When an In atom (neighbours O at 2.07, 2.10, 2.14, 2.19 and 2.27 Å; nearest metal Zn at 3.02 Å; 4.21 Å from the defect) at an O vacancy (charge +1; the missing O was bonded to 1 In, 1 Ga and 1 Zn; nearest metals In at 1.8 Å, Ga at 2.2 Å, Zn at 2.2 Å, Zn at 2.8 Å and Ga at 3.0 Å) in amorphous InGaZnO4 (cooled at 3 K/ps) is calculated with LAK on r2SCAN geometries (remark: not checked against measurements; a learned potential made the glass; it may ionize in a larger cell; the isotropic part lacks core polarization; this form is never the stable one in HSE06), the isotropic ¹¹⁵In HFCC is 123 MHz, the principal hyperfine parameter A$_{ii}$ of ¹¹⁵In (smallest in magnitude) is 122 MHz, the ¹¹⁵In hyperfine interaction along the principal axis of second-strongest coupling is 122 MHz and the largest-magnitude principal value of the ¹¹⁵In hyperfine tensor is 125 MHz.